{"compound": "amorphous indium gallium oxide with an atomic In:Ga ratio of 1:2", "system": "Ga atom (bonded to 4 O; 2.68 Å from the defect) at an O vacancy holding one H (charge -1; as H on metal; the missing O was bonded to 2 In and 1 Ga; nearest metals In at 1.6 Å, Ga at 1.8 Å, In at 2.5 Å, Ga at 3.1 Å and Ga at 3.3 Å)", "method": "r2SCAN meta-GGA", "remark": "not checked against measurements; a learned potential made the glass; metals trap two of the electrons, and in HSE06 such forms are almost never as stable as charge +1; without the cell's charged background, about 0.2 eV higher per unit of positive charge; with the core hole its sign may differ", "initial-state ΔBE(Ga 1s) vs. the Ga mean in the defect-free film [eV]": 0.17, "initial-state chemical shift of the Ga 1s XPS binding energy from the same atom's defect-free value [eV]": -0.18}
{"compound": "amorphous indium gallium oxide with an atomic In:Ga ratio of 1:1", "system": "Ga atom (bonded to 4 O; 2.90 Å from the defect) at an O vacancy (charge +2; the missing O was bonded to 1 In and 2 Ga; nearest metals In at 2.4 Å, Ga at 2.9 Å, In at 3.3 Å, Ga at 3.4 Å and Ga at 3.5 Å)", "method": "r2SCAN meta-GGA", "remark": "not checked against measurements; a learned potential made the glass; includes a lasting rearrangement of the glass; without the cell's charged background, about 0.2 eV higher per unit of positive charge; with the core hole its sign may differ", "initial-state ΔBE(Ga 1s) vs. the Ga mean in the defect-free film [eV]": 0.52, "initial-state chemical shift of the Ga 1s XPS binding energy from the same atom's defect-free value [eV]": 0.39}
{"compound": "amorphous gallium zinc oxide with an atomic Ga:Zn ratio of 5:1", "system": "Ga atom (bonded to 5 O; 3.70 Å from the defect) at interstitial H (charge -1; as H on metal; nearest metals Zn at 1.7 Å, Ga at 1.7 Å, Zn at 2.5 Å, Ga at 2.9 Å and Ga at 3.1 Å)", "method": "r2SCAN meta-GGA", "remark": "not checked against measurements; a learned potential made the glass; usually not the lowest form at this charge; without the cell's charged background, about 0.2 eV higher per unit of positive charge; with the core hole its sign may differ", "initial-state ΔBE(Ga 1s) vs. the Ga mean in the defect-free film [eV]": -0.32, "initial-state chemical shift of the Ga 1s XPS binding energy from the same atom's defect-free value [eV]": -0.27}
{"compound": "non-crystalline In–Ga–Zn oxide with [In]:[Ga]:[Zn] = 3:2:1", "system": "Ga atom (bonded to 4 O; 3.55 Å from the defect) at interstitial H (charge +1; as a hydroxyl; nearest metals Ga at 2.3 Å, Zn at 2.5 Å, Ga at 2.7 Å, In at 2.7 Å and Ga at 3.0 Å)", "method": "r2SCAN meta-GGA", "remark": "not checked against measurements; a learned potential made the glass; without the cell's charged background, about 0.2 eV higher per unit of positive charge; with the core hole its sign may differ", "initial-state ΔBE(Ga 1s) vs. the Ga mean in the defect-free film [eV]": 0.37, "initial-state chemical shift of the Ga 1s XPS binding energy from the same atom's defect-free value [eV]": -0.02}
{"compound": "amorphous indium gallium oxide with an atomic In:Ga ratio of 1:5", "system": "Ga atom (bonded to 4 O; 3.41 Å from the defect) at an O vacancy holding one H (charge +1; as H on metal; the missing O was bonded to 3 Ga; nearest metals Ga at 1.7 Å, Ga at 2.1 Å, Ga at 2.2 Å, Ga at 3.4 Å and Ga at 3.6 Å)", "method": "r2SCAN meta-GGA", "remark": "not checked against measurements; a learned potential made the glass; the structure isn't a minimum in HSE06; without the cell's charged background, about 0.2 eV higher per unit of positive charge; with the core hole its sign may differ", "initial-state ΔBE(Ga 1s) vs. the Ga mean in the defect-free film [eV]": -0.11, "initial-state chemical shift of the Ga 1s XPS binding energy from the same atom's defect-free value [eV]": 0.35}
{"compound": "non-crystalline In–Ga–Zn oxide with [In]:[Ga]:[Zn] = 1:3:2", "system": "Ga atom (bonded to 5 O; 3.22 Å from the defect) at an O vacancy (charge 0; the missing O was bonded to 1 Ga and 3 Zn; nearest metals Zn at 1.2 Å, Ga at 1.4 Å, Zn at 3.0 Å, Zn at 3.2 Å and Ga at 3.2 Å)", "method": "r2SCAN meta-GGA", "remark": "not checked against measurements; a learned potential made the glass; includes a lasting rearrangement of the glass; with the core hole its sign may differ", "initial-state ΔBE(Ga 1s) vs. the Ga mean in the defect-free film [eV]": -0.16, "initial-state chemical shift of the Ga 1s XPS binding energy from the same atom's defect-free value [eV]": -0.03}
{"compound": "non-crystalline In–Ga–Zn oxide with [In]:[Ga]:[Zn] = 2:1:2", "system": "Ga atom (neighbours O at 1.86, 1.88, 1.90, 1.98 and 2.33 Å; nearest metal Zn at 2.85 Å), defect-free, quenched sample 5", "method": "r2SCAN meta-GGA", "remark": "not checked against measurements; a learned potential made the glass", "initial-state ΔBE(Ga 1s) vs. the Ga mean in the defect-free film [eV]": -0.11}
{"compound": "non-crystalline In–Ga–Zn oxide with [In]:[Ga]:[Zn] = 2:1:1", "system": "Ga atom (bonded to 4 O; to 5 O without the defect; 2.88 Å from the defect) at interstitial H (charge +1; as a hydroxyl; nearest metals Zn at 2.5 Å, In at 2.6 Å, Zn at 2.7 Å, Ga at 2.9 Å and Zn at 2.9 Å)", "method": "r2SCAN meta-GGA", "remark": "not checked against measurements; a learned potential made the glass; includes a lasting rearrangement of the glass; without the cell's charged background, about 0.2 eV higher per unit of positive charge; with the core hole its sign may differ", "initial-state ΔBE(Ga 1s) vs. the Ga mean in the defect-free film [eV]": -0.14, "initial-state chemical shift of the Ga 1s XPS binding energy from the same atom's defect-free value [eV]": 0.10}
{"compound": "amorphous gallium zinc oxide with an atomic Ga:Zn ratio of 1:1", "system": "Ga atom (neighbours O at 1.86, 1.86, 1.88 and 2.04 Å; H at 1.77 Å; nearest metal Ga at 2.79 Å; 1.77 Å from the defect) at an O vacancy holding two H (charge +2; as one H on metal and a hydroxyl; the missing O was bonded to 2 Ga and 1 Zn; nearest metals Ga at 1.7 Å, Ga at 1.9 Å, Zn at 2.3 Å, Zn at 2.7 Å and Ga at 3.4 Å)", "method": "r2SCAN meta-GGA", "remark": "not checked against measurements; a learned potential made the glass; without the cell's charged background, about 0.2 eV higher per unit of positive charge; with the core hole its sign may differ", "initial-state ΔBE(Ga 1s) vs. the Ga mean in the defect-free film [eV]": 0.56, "initial-state chemical shift of the Ga 1s XPS binding energy from the same atom's defect-free value [eV]": 0.44}
{"compound": "non-crystalline In–Ga–Zn oxide with [In]:[Ga]:[Zn] = 1:2:1", "system": "Ga atom (bonded to 4 O; 3.00 Å from the defect) at interstitial H (charge +1; as a hydroxyl; nearest metals Ga at 2.5 Å, Zn at 2.5 Å, Zn at 2.6 Å, In at 2.8 Å and Ga at 3.0 Å)", "method": "r2SCAN meta-GGA", "remark": "not checked against measurements; a learned potential made the glass; without the cell's charged background, about 0.2 eV higher per unit of positive charge; with the core hole its sign may differ", "initial-state ΔBE(Ga 1s) vs. the Ga mean in the defect-free film [eV]": 0.33, "initial-state chemical shift of the Ga 1s XPS binding energy from the same atom's defect-free value [eV]": -0.28}
{"compound": "non-crystalline In–Ga–Zn oxide with [In]:[Ga]:[Zn] = 2:3:1", "system": "Ga atom (bonded to 5 O; 3.89 Å from the defect) at interstitial H (charge +1; as a hydroxyl; nearest metals Ga at 2.4 Å, Ga at 2.6 Å, In at 2.7 Å, Ga at 2.8 Å and Ga at 3.0 Å)", "method": "r2SCAN meta-GGA", "remark": "not checked against measurements; a learned potential made the glass; without the cell's charged background, about 0.2 eV higher per unit of positive charge; with the core hole its sign may differ", "initial-state ΔBE(Ga 1s) vs. the Ga mean in the defect-free film [eV]": -0.29, "initial-state chemical shift of the Ga 1s XPS binding energy from the same atom's defect-free value [eV]": -0.04}
{"compound": "amorphous gallium zinc oxide with an atomic Ga:Zn ratio of 2:1", "system": "Ga atom (with a share of the trapped electrons; neighbours O at 1.91, 1.96 and 1.99 Å; nearest metal Zn at 2.46 Å; 1.59 Å from the defect) at an O vacancy (charge 0; the missing O was bonded to 2 Ga and 1 Zn; nearest metals Ga at 1.6 Å, Zn at 1.8 Å, Ga at 2.3 Å, Ga at 2.5 Å and Zn at 3.4 Å)", "method": "r2SCAN meta-GGA", "remark": "not checked against measurements; a learned potential made the glass; with the core hole its sign may differ", "initial-state ΔBE(Ga 1s) vs. the Ga mean in the defect-free film [eV]": -0.11, "initial-state chemical shift of the Ga 1s XPS binding energy from the same atom's defect-free value [eV]": -0.20}
{"compound": "amorphous InGaZnO4 (cooled at 3 K/ps)", "system": "Ga atom (bonded to 5 O; to 4 O without the defect; 3.25 Å from the defect) at an O vacancy with one H 3.6 Å away (charge -1; as H on metal; the missing O was bonded to 2 In and 1 Zn; the metals nearest to the vacant site are Zn at 1.4 Å, Ga at 1.5 Å, In at 2.4 Å, Zn at 2.9 Å and Zn at 3.5 Å)", "method": "r2SCAN meta-GGA", "remark": "not checked against measurements; a learned potential made the glass; metals trap two of the electrons, and in HSE06 such forms are almost never as stable as charge +1; without the cell's charged background, about 0.2 eV higher per unit of positive charge; with the core hole its sign may differ", "initial-state ΔBE(Ga 1s) vs. the Ga mean in the defect-free film [eV]": 0.21, "initial-state chemical shift of the Ga 1s XPS binding energy from the same atom's defect-free value [eV]": 0.21}
{"compound": "non-crystalline In–Ga–Zn oxide with [In]:[Ga]:[Zn] = 1:4:1", "system": "Ga atom (bonded to 4 O; 3.46 Å from the defect) at interstitial H (charge +1; as a hydroxyl; nearest metals Ga at 2.5 Å, Ga at 2.5 Å, Ga at 2.8 Å, Ga at 2.8 Å and In at 3.0 Å)", "method": "r2SCAN meta-GGA", "remark": "not checked against measurements; a learned potential made the glass; without the cell's charged background, about 0.2 eV higher per unit of positive charge; with the core hole its sign may differ", "initial-state ΔBE(Ga 1s) vs. the Ga mean in the defect-free film [eV]": 0.41, "initial-state chemical shift of the Ga 1s XPS binding energy from the same atom's defect-free value [eV]": 0.05}
{"compound": "non-crystalline In–Ga–Zn oxide with [In]:[Ga]:[Zn] = 1:1:2", "system": "Ga atom (neighbours O at 1.81, 1.84 and 1.85 Å; H at 1.69 Å; nearest metal Zn at 2.87 Å; 1.69 Å from the defect) at an O vacancy with one H 3.4 Å away (charge -1; as H on metal; the missing O was bonded to 1 Ga and 3 Zn; the metals nearest to the vacant site are Zn at 1.5 Å, Ga at 1.6 Å, Zn at 2.8 Å, Zn at 3.3 Å and Zn at 3.4 Å)", "method": "r2SCAN meta-GGA", "remark": "not checked against measurements; a learned potential made the glass; metals trap two of the electrons, and in HSE06 such forms are almost never as stable as charge +1; without the cell's charged background, about 0.2 eV higher per unit of positive charge; with the core hole its sign may differ", "initial-state ΔBE(Ga 1s) vs. the Ga mean in the defect-free film [eV]": 0.62, "initial-state chemical shift of the Ga 1s XPS binding energy from the same atom's defect-free value [eV]": 0.78}
{"compound": "non-crystalline In–Ga–Zn oxide with [In]:[Ga]:[Zn] = 1:3:6", "system": "Ga atom (bonded to 4 O; 1.60 Å from the defect) at an O vacancy (charge +2; the missing O was bonded to 2 Ga and 1 Zn; nearest metals Ga at 1.6 Å, Ga at 2.0 Å, Zn at 2.4 Å, Ga at 3.3 Å and Zn at 3.3 Å)", "method": "r2SCAN meta-GGA", "remark": "not checked against measurements; a learned potential made the glass; includes a lasting rearrangement of the glass; without the cell's charged background, about 0.2 eV higher per unit of positive charge; with the core hole its sign may differ", "initial-state ΔBE(Ga 1s) vs. the Ga mean in the defect-free film [eV]": 0.47, "initial-state chemical shift of the Ga 1s XPS binding energy from the same atom's defect-free value [eV]": 0.94}